(11-20)-oriented rhombohedral CoRuTa<sub>2</sub>Si<sub>2</sub> surface [R-3m, rhombohedral], 3.9 Å film / HSE06 / workfunction: 4.02 eV
(11-20)-oriented rhombohedral NiPtSr<sub>2</sub>O<sub>6</sub> surface [R-3, rhombohedral], 11.1 Å film / LDA / workfunction: 5.36 eV